DFT results

Ta3WMo4Ru4Pt4 in Immm
functional: SevenNet-0 (machine-learned potential)
transverse speed of sound in a polycrystal: 1.811 km/s
elastic Debye temperature: 244.0 K

CdSnAsP in I212121
functional: SevenNet-0 (machine-learned potential)
transverse speed of sound in a polycrystal: 1.750 km/s
elastic Debye temperature: 194.1 K

Pt8Zn4Si3Ge in Cm
functional: MACE-MPA-0 (machine-learned potential)
transverse speed of sound in a polycrystal: 1.789 km/s
elastic Debye temperature: 236.5 K

Ta8Ni3Pt in P422
functional: PET-OMat-S (machine-learned potential)
transverse speed of sound in a polycrystal: 2.278 km/s
elastic Debye temperature: 300.7 K